Computed values

| Formula | System | Method | Remark | Result |
|---|---|---|---|---|
| dangling bond on an N atom bonded to two Ga atoms and one Al atom close to the Al₀.₂₅Ga₀.₇₅N(0001)/Al₂O₃ interface | 1.1 Å into the Al0.25Ga0.75N from interface 2, the N face, (000-1), of Al0.25Ga0.75N against Al2O3, total charge 0, reaction: N• + H2 → N-H + H | HSE06 hybrid DFT | one path at one site in one model; not checked against measurements | energy of the reaction-path end point relative to the neutral dangling bond and H₂ at infinite separation 0.24 eV; asymptotic reaction energy (separated reactants to separated products) -0.28 eV |
| N3≡Ga• dangling bond near the SiO₂/GaN(11̄00) interface | 0.7 Å into the GaN from interface 2, total charge 0, reaction: Ga• + H2 → Ga-H + H | r2SCAN meta-GGA | one path at one site in one model; the end was held apart, and is no minimum; not checked against measurements | energy of the reaction-path end point relative to the neutral dangling bond and H₂ at infinite separation 1.30 eV |
| SiO2 on Si(001) | Si dangling bond (backed by three Si, a model of the Pb1 centre) near the interface, 0.6 Å into the Si from interface 2, total charge 0, reaction: Si• + H2 → Si-H + H | r2SCAN meta-GGA | one path at one site in one model; the end is hardly a minimum; the products have a lower arrangement; the same calculation in HSE06 missed its lab check | energy of the reaction-path end point relative to the neutral dangling bond and H₂ at infinite separation 1.12 eV |
| an N dangling bond (backed by three Ga) near the interface of Si3N4 on GaN(1-100) | 1.0 Å into the GaN from interface 2, total charge 0, reaction: N• + H2 → N-H + H | r2SCAN meta-GGA | one path at one site in one model; not checked against measurements | energy of the reaction-path end point relative to the neutral dangling bond and H₂ at infinite separation 0.01 eV; asymptotic reaction energy (separated reactants to separated products) 0.07 eV |
| near-interface Si dangling bond with two C and one N back-bonds at nitrided SiO$_2$ on 4H-SiC(11$\bar{2}$0) | 0.6 Å into the 4H-SiC from interface 2, total charge 0, reaction: Si• + H2 → Si-H + H | r2SCAN meta-GGA | one path at one site in one model; the end was held apart, and is no minimum; the same calculation in HSE06 missed its lab check | energy of the reaction-path end point relative to the neutral dangling bond and H₂ at infinite separation 0.85 eV |
| near-interface N dangling bond back-bonded to two Si for Si₃N₄ on polar Al₀.₂₅Ga₀.₇₅N faces | 1.8 Å into the amorphous Si3N4 from interface 2, the N face, (000-1), of Al0.25Ga0.75N against Si3N4, total charge 0, reaction: among the atoms of N• + H2, a step that breaks N-H and N-H and forms N-Si, N-H and Si-H | r2SCAN meta-GGA | one path at one site in one model; the products have a lower arrangement; not checked against measurements | energy of the reaction-path end point relative to the neutral dangling bond and H₂ at infinite separation -0.21 eV |
| SiO₂ layer on Si₀.₇₅Ge₀.₂₅(110) strained to match silicon in-plane | Si dangling bond (backed by three Si, a centre of the Pb family) near the interface, 0.9 Å into the Si0.75Ge0.25 from interface 1, total charge 0, reaction: Si• + H2 → Si-H + H | LC-ωPBE | one path at one site in one model; the released atom ends up bonded, not free; the products have a lower arrangement; the same calculation in HSE06 missed its lab check | energy of the reaction-path end point relative to the neutral dangling bond and H₂ at infinite separation 0.41 eV |
| a Ga dangling bond (backed by three N) near the interface of Al2SiO5 on GaN(0001) | 0.9 Å into the GaN from interface 1, the Ga face, (0001), of GaN against Al2SiO5, total charge 0, reaction: Ga• + H2 → Ga-H + H | r2SCAN+rVV10 | one path at one site in one model; the end was held apart, and is no minimum; the released atom ends up bonded, not free; not checked against measurements | energy of the reaction-path end point relative to the neutral dangling bond and H₂ at infinite separation 1.34 eV |
| Si dangling bond (backed by three Si) near the interface of HfO2/SiO2 on Si(001) (model 2) | 0.6 Å into the Si from interface 1, the upper (001) face of Si against SiO2, total charge 0, reaction: Si• + H2 → Si-H + H | r2SCAN+rVV10 | one path at one site in one model; the end is hardly a minimum; the products have a lower arrangement; the same calculation in HSE06 missed its lab check | energy of the reaction-path end point relative to the neutral dangling bond and H₂ at infinite separation 1.01 eV |